DFT results

With GGA-PBEsol, we obtain for NiAlGe [P4/nmm] a lowest q = 0 optical phonon frequency ν_opt (minus sign if imaginary) of 121.8 cm^-1, a basal-plane resistivity due to electron-phonon scattering at room temperature of 13.03 μΩ·cm, a 300 K lattice-scattering resistivity along c of 19.93 μΩ·cm, an electron-phonon mass enhancement parameter λ of 0.327 and a 300 K electron mean free path of 8.874 nm.

Calculations on Al₃Pd₂Y [P6/mmm, no. 191] ((101̄0)-plane biaxial strain: +1.5%) with PET-OMat-S (machine-learned potential) yield a lowest q = 0 optical phonon frequency ν_opt (minus sign if imaginary) of 102.3 cm^-1.

Calculations on CdAu₂SiTe₄ [I4̄, no. 82] with GGA-PBEsol yield a lowest q = 0 optical phonon frequency ν_opt (minus sign if imaginary) of 18.25 cm^-1.

Calculations on ordered Mg₀.₇₅Cd₀.₂₅O [Pmm2, no. 25] with r²SCAN yield a lowest q = 0 optical phonon frequency ν_opt (minus sign if imaginary) of 70.42 cm^-1, a mean κ_lat (T = 300 K) of 9.501 W m-1 K-1 and a mean phonon thermal conductivity κ_ph at room temperature, excluding phonon-isotope scattering of 9.661 W m-1 K-1.

Calculations on Ta2W2Nb [I4mm] with MACE-MPA-0 (machine-learned potential) yield a lowest q = 0 optical phonon frequency ν_opt (minus sign if imaginary) of 80.98 cm^-1.

With r²SCAN, we obtain for Au₉Ni₂Li [P3̄m1, no. 164] (in the LiPd₂Au₉ lattice) a lowest q = 0 optical phonon frequency ν_opt (minus sign if imaginary) of 30.06 cm^-1.

With GGA-PBEsol, we obtain for AcZn2PN4 [I-42m] (+0.75% biaxial strain in the (100) plane) a lowest q = 0 optical phonon frequency ν_opt (minus sign if imaginary) of 143.4 cm^-1, an orientationally averaged electronic relative permittivity ε_r,∞ of 6.779 and a directionally averaged long-wavelength refractive index of 2.603.

With r²SCAN, we obtain for ilmenite-type NbNaO₃ ((0001)-plane biaxial strain: +1%) a lowest q = 0 optical phonon frequency ν_opt (minus sign if imaginary) of 165.9 cm^-1, an orientationally averaged electronic relative permittivity ε_r,∞ of 3.751, a directionally averaged long-wavelength refractive index of 1.937 and a birefringence (n_e − n_o) of -0.391.